[B2GP-PLYP-D3(BJ)//ωB97X-D3(BJ)] gas-phase dissociative ionization e⁻ + NbF4(NEtMe) → NbF3(NEtMe) + F⁺ + 2 e⁻ (remark: not checked against measurements): thermodynamic threshold (T = 0 K) = 22.68 eV